Simulation summary

At the r2SCAN level, NaPd$_2$AuSi$_2$ (space group #74) shows a net magnetization of 0.0 Bohr magnetons per atom.
At the r2SCAN level, Hf$_3$PbO (space group #63) shows an average volume per atom of 18 Å3/atom.
At the HSE06 level, ZnCN$_2$ (space group #131) shows a computed E$_g$ (direct) of 4.07 eV, a mass per unit volume of 2.23 g/cc and an energy relative to the most stable decomposition products of 55 meV per atom.
According to HSEsol, Cs3Nd(PO4)2 (space group P21/m) (remark: 4f levels left out) has a computed E$_g$ (direct) of 6.71 eV and a computed E$_g$^SOC of 6.57 eV.